Task: estimate the rev-vdW-DF2 result for an ordered monolayer of the phosphonic acid C18H39O3P (R-PO(OH)2 → RPO3H* + H*, R = octadecyl, H* on a surface anion) on bare rutile TiO2(110) (remark: not checked against measurements; sensitive to the slab's thickness; a small difference, which magnifies errors; at one density or more, protons moved, so the layer isn't quite the equation's product).
Answer: reaction energy ΔEr per molecule inserted into the monolayer (from 2.61 to 3.49 molecules/nm², negative if downhill) -3.4 eV

Q: What does BEEF-vdW on rev-vdW-DF2 geometries give for an ordered monolayer of the aminosilane C12H29NSi (O-H* + R-SiMe2(NMe2) → O-SiMe2R* + HNMe2, R = octyl) on Si(111), with one OH on each top Si atom (remark: not checked against measurements; a small difference, which magnifies errors)?
A: The reaction energy ΔEr per molecule inserted into the monolayer (from 2.23 to 2.61 molecules/nm², negative if downhill) is -1.0 eV.

Task: estimate the rev-vdW-DF2 result for an ordered monolayer of the alcohol C18H38O (R-OH → RO* + ½ H2, R = octadecyl) on clean Al(111) (remark: not checked against measurements; a thicker slab binds a little more weakly; a small difference, which magnifies errors).
Answer: reaction energy ΔEr per molecule inserted into the monolayer (from 3.63 to 4.15 molecules/nm², negative if downhill) -2.7 eV and reaction energy ΔEr per molecule inserted into the monolayer (from 4.15 to 4.84 molecules/nm², negative if downhill) -2.0 eV

Q: What does BEEF-vdW on rev-vdW-DF2 geometries give for an ordered monolayer of the thiol C6H6S (R-SH → RS* + H*, R = phenyl, H* on a surface anion) on β-Ga2O3, clean (010) surface (remark: not checked against measurements; the uncoated surface has a lower, rebuilt form; a small difference, which magnifies errors)?
A: The reaction energy ΔEr per molecule inserted into the monolayer (from 1.46 to 2.91 molecules/nm², negative if downhill) is -1.7 eV and the reaction energy ΔEr per molecule inserted into the monolayer (from 2.91 to 4.37 molecules/nm², negative if downhill) is -0.8 eV.

Q: What does r2SCAN+rVV10 on rev-vdW-DF2 geometries give for an ordered monolayer of the phosphonic acid C12H11O3P (R-PO(OH)2 → RPO3H* + ½ H2, R = biphenyl-4-yl) on clean Co(0001) (remark: not checked against measurements; a small difference, which magnifies errors)?
A: The reaction energy ΔEr per molecule inserted into the monolayer (from 3.17 to 3.81 molecules/nm², negative if downhill) is -1.8 eV and the reaction energy ΔEr per molecule inserted into the monolayer (from 3.81 to 4.76 molecules/nm², negative if downhill) is -2.3 eV.

Task: estimate the r2SCAN+rVV10 on rev-vdW-DF2 geometries result for an ordered monolayer of the phosphonic acid C10H6F17O3P (R-PO(OH)2 → RPO3H* + ½ H2, R = 1H,1H,2H,2H-perfluorodecyl) on pristine RuAl(110) (remark: not checked against measurements; r2SCAN+rVV10's magnetism here may be an artefact; a small difference, which magnifies errors).
Answer: reaction energy ΔEr per molecule inserted into the monolayer (from 2.28 to 2.66 molecules/nm², negative if downhill) -2.3 eV and reaction energy ΔEr per molecule inserted into the monolayer (from 2.66 to 3.19 molecules/nm², negative if downhill) -3.8 eV

Q: What does BEEF-vdW on rev-vdW-DF2 geometries give for an ordered monolayer of the phosphonic acid C10H6F17O3P (R-PO(OH)2 → RPO3H* + H*, R = 1H,1H,2H,2H-perfluorodecyl, H* on a surface anion) on adsorbate-free rutile-type GeO2(110) (remark: not checked against measurements; sensitive to the slab's thickness; a small difference, which magnifies errors; at one density or more, a proton has passed between the heads, so the equation gives their average form)?
A: The reaction energy ΔEr per molecule inserted into the monolayer (from 2.80 to 3.74 molecules/nm², negative if downhill) is -1.6 eV.

Q: What does BEEF-vdW on rev-vdW-DF2 geometries give for an ordered monolayer of the thiol C6H6S (R-SH → RS* + H*, R = phenyl, H* on a surface anion) on bare GaN(10-10) (remark: not checked against measurements; a small difference, which magnifies errors)?
A: The reaction energy ΔEr per molecule inserted into the monolayer (from 2.43 to 3.04 molecules/nm², negative if downhill) is -2.5 eV and the reaction energy ΔEr per molecule inserted into the monolayer (from 3.04 to 4.06 molecules/nm², negative if downhill) is -2.4 eV.

Task: estimate the rev-vdW-DF2 result for an ordered monolayer of the phosphonic acid C10H6F17O3P (R-PO(OH)2 → RPO3H* + H*, R = 1H,1H,2H,2H-perfluorodecyl, H* on a surface anion) on pristine MgO(100) (remark: not checked against measurements; a small difference, which magnifies errors).
Answer: reaction energy ΔEr per molecule inserted into the monolayer (from 2.84 to 3.25 molecules/nm², negative if downhill) -4.9 eV

Task: estimate the rev-vdW-DF2 result for an ordered monolayer of the phosphonic acid C18H39O3P (R-PO(OH)2 → RPO3H* + H*, R = octadecyl, H* on a surface anion) on pristine (001) facet of monoclinic-phase ZrO2 (remark: not checked against measurements; the surface may rebuild to a lower form; a small difference, which magnifies errors; at one density or more, includes a rearrangement of the surface; at one density or more, protons moved, so the layer isn't quite the equation's product).
Answer: reaction energy ΔEr per molecule inserted into the monolayer (from 2.48 to 3.73 molecules/nm², negative if downhill) -4.2 eV

Task: estimate the rev-vdW-DF2 result for an ordered monolayer of the phosphonic acid C12H11O3P (R-PO(OH)2 → RPO3H* + H*, R = biphenyl-4-yl, H* on a surface anion) on pristine AlN(10-10) (remark: not checked against measurements; a small difference, which magnifies errors; at one density or more, protons moved, so the layer isn't quite the equation's product; at one density or more, the molecules pull a cation off the surface, and may etch it).
Answer: reaction energy ΔEr per molecule inserted into the monolayer (from 3.24 to 4.32 molecules/nm², negative if downhill) -3.0 eV